First-principles data

| crystal | symmetry | system | functional | remark | result |
|---|---|---|---|---|---|
| RbCrSe<sub>2</sub>(11-20) | R3m | 3.8 Å film | DFT (PBEsol) | - | net magnetization 0.8 μ_B/atom |
| Sc<sub>5</sub>Ge<sub>2</sub>Te<sub>2</sub> | Cmce | arsenic atom occupying a germanium lattice site, 1 in 8 | DFT (PBEsol) | - | substitution energy -0.6 eV |
| Ge6Si5C3 | Cm | N substituting for C (next to 4 Ge), 1 in 6 | DFT (PBEsol) | - | substitution energy -0.5 eV |
| MgBe2Te3 | Cc | B substituting for Be (site 1 of 2), 1 in 12 | HSE06 hybrid DFT | - | calculated largest eigenvalue gap in the neighborhood of the Fermi level 1.956 eV; calculated energy of the lowest unoccupied state relative to the highest occupied state 0.333 eV; total magnetization of the cell 1 μ_B; max. atomic spin moment m<sub>s</sub> 0.277 μ_B |
| Cu<sub>2</sub>PbS<sub>2</sub>Se | Cm | - | DFT-LDA | - | calculated bandgap energy 0.0 eV |
| Sr3InAlSi2 | Imm2 | (010) surface, 9.5 Å film | HSE12 | - | WF 3.1 eV |
| PdAuAgCu(110) | P4mm | 6.1 Å film | r2SCAN meta-GGA | - | γ<sub>surf</sub> 1.3 J/m^2 |
| Rb<sub>2</sub>GeClBr<sub>3</sub> | Immm | - | HSE06 hybrid DFT | - | volume per atom 36 Å³ per atom |
| RuAl2 | Fddd | Te substituting for Ru, 1 in 8 | r2SCAN meta-GGA | - | a-axis lattice constant 4.710 Å; b-axis lattice constant 8.151 Å; c-axis lattice parameter 9.060 Å; average bond length at the dopant site (10 nearest neighbors) 2.788 Å; ΔV/V (per-atom volumes) 5.438 % |
| Si<sub>4</sub>C | Imm2 | neutral silicon vacancy (site 3 of 5), 30-atom cell | r2SCAN meta-GGA | - | average DOS within approximately ±0.4 eV of the Fermi level 0.067 states/eV per atom |
| BaH<sub>2</sub>TeO<sub>2</sub>F<sub>4</sub>(100) | Pmn2<sub>1</sub> | 16.4 Å film | HISS | - | conduction band minimum below the vacuum level 1.3 eV |
| NpNi<sub>2</sub>Ge<sub>2</sub>(100) | I4/mmm | 8.0 Å film | r2SCAN meta-GGA | not the ground state | net magnetization 0.8 μ_B/atom |
| Ta2NbMoCo2 | Fmm2 | - | HSE06 hybrid DFT | - | average DOS within approximately ±0.4 eV of the Fermi level 0.634 states/eV per atom |
| NiAlS<sub>2</sub> | I-42d | neutral sulfur vacancy, 32-atom cell | r2SCAN meta-GGA | doubtful: the cells may differ in a second way, such as a distortion that only some of them made, so their differences needn't come from the stated change | average DOS within approximately ±0.4 eV of the Fermi level 0.292 states/eV per atom |
| CaWO<sub>4</sub> | C2/c | neutral tungsten self-interstitial, 24-atom cell | GW (G0W0@r2SCAN) | - | calculated energy of the lowest unoccupied state relative to the highest occupied state 2.497 eV |
| KHg<sub>2</sub>AlS<sub>4</sub>(010) | I222 | 11.2 Å film | HSE06 hybrid DFT | - | mean NN distance 2.432 Å; film thickness (nucleus to nucleus) 10.33 Å; minimum interatomic distance 2.271 Å |
| willemite (Zn<sub>2</sub>SiO<sub>4</sub>) | - | magnesium atom occupying a zinc lattice site (site 2 of 2), 1 in 12 | r2SCAN meta-GGA | - | substitution energy -2.7 eV |
| CoCuInBi | Pmc21 | - | PET-OMat-S (machine-learned potential) | - | volume per atom 19 Å³ per atom |
| Sr<sub>2</sub>Pd<sub>2</sub>Bi<sub>3</sub> | - | film, in (100) orientation,, about 11 Å thick (on the ordered crystal's own axes) | DFT-LDA | - | average DOS within approximately ±0.2 eV of the Fermi level 0.299 states/eV per atom |
| Ba<sub>2</sub>Pd<sub>4</sub>AuSn<sub>3</sub> | C222 | gallium atom occupying a tin lattice site (5-fold site), 1 in 9 | DFT (PBEsol) | - | a-axis lattice constant 6.620 Å; b-axis lattice constant 6.574 Å; c-axis lattice parameter 10.58 Å; average bond length at the dopant site (5 nearest neighbors) 2.512 Å; ΔV/V (per-atom volumes) -1.150 % |
| CsCl-type MgTb | - | - | PBEsol+SOC | - | net magnetization 3.1 μ_B/atom |
| CaCrF<sub>5</sub> | C2/c | - | DFT (PBEsol) | - | net magnetization 0.4 μ_B/atom |
| Sr<sub>2</sub>ZnWO<sub>6</sub>(100) | I4/m | 8.3 Å film | r2SCAN+D3(BJ)-ATM | - | γ<sub>surf</sub> 1.4 J/m^2 |
| MgZrPdZn(110) | F-43m | 18.3 Å film | DFT (PBEsol) | - | average DOS within approximately ±0.2 eV of the Fermi level 0.546 states/eV per atom |